Calculated properties

fluorite-type F<sub>2</sub>Hg by optB88-vdW -> isotropic Poisson ratio (VRH) 0.436, polycrystalline longitudinal elastic wave velocity v<sub>l</sub> 3.437 km s⁻¹, transverse elastic wave velocity in the polycrystal 1.160 km s⁻¹, Debye characteristic temperature from elastic data 160.2 K